HSE run on baddeleyite-type HfO₂, Na_Hf, charge -2, spin 1/2, about C1 symmetry, nucleus: Hf with 7 O at 2.05 to 2.23 Å, 3.16 Å from the atom with the most spin (remark: this charge is never the stable one; the isotropic part lacks core polarization) finished: ¹⁷⁷Hf isotropic hyperfine parameter a_iso = -4.59 MHz, dipolar ¹⁷⁷Hf hyperfine coupling constant T (A∥ = a_iso + 2T) = -0.18 MHz